Ni₃Si (Pm3̄m), P at a vacancy trap on the Si sublattice, P adjacent to 12 Ni by r2SCAN+rVV10 on rescaled r2SCAN geometries (remark: not checked against measurements; the small cell strains the interstitial, raising its energy) → vacancy trapping energy of interstitial phosphorus neglecting zero-point energy (positive when trapping is favorable) 6.27 eV, P–vacancy binding energy (relative to interstitial P, positive for attraction, with r2SCAN ZPE correction) 6.31 eV